DFT results

| compound | symmetry | functional | average volume per atom [Å³ per atom] |
|---|---|---|---|
| CaY2Po4 | P2/c | r2SCAN+rVV10 | 36.6 |